{"formula": "rhombohedral C1 S2", "sg": "R-3m", "xc": "HSE06+D3", "remark": "doubtful", "electron effective mass m* [m₀]": 1.30}
{"formula": "trigonal Ag1 F6 Ga1 Sn1", "sg": "P3", "case": "+1.5% biaxial strain in the (0001) plane, other dimensions held", "xc": "r²SCAN+rVV10", "elastic strain energy [meV atom⁻¹]": 1.496, "average in-plane normal stress (+ tensile, − compressive) [GPa]": 1.917}
{"formula": "tetragonal Co1 Ir1 Lu2", "sg": "P4/mmm", "case": "at 10 GPa", "xc": "vdW-DF-cx", "average Fermi velocity [10⁵ m/s]": 4.032, "spin polarization near EF [%]": 23.50, "highest spin moment of any atom [μB]": 0.322}
{"formula": "hexagonal Co6 Mn1 V1", "sg": "P-6m2", "xc": "WC", "remark": "doubtful: it includes the strain energy of another functional's geometry", "formation energy from the elements [eV per atom]": -0.1}
{"formula": "cubic Rn", "sg": "Fm-3m", "xc": "r²SCAN+D3(BJ)", "mean atomic volume [Å³ per atom]": 66}
{"formula": "monoclinic Pt2 S3 Te1", "sg": "Pm", "xc": "rMS-RPBEl", "theoretical VBM–CBM gap [eV]": 0.0}
{"formula": "tetragonal Cu1 Fe1 S2", "sg": "I-4", "case": "+4.5% uniaxial strain along [001], other dimensions held", "xc": "HSE", "magnetization M [μ_B/atom]": 0.0}
{"formula": "triclinic Cl12 Ni1 Ta2", "sg": "P-1", "case": "-3.6% uniaxial strain along [100]", "xc": "PBEsol+SOC", "magnetization M [μ_B/atom]": 0.1}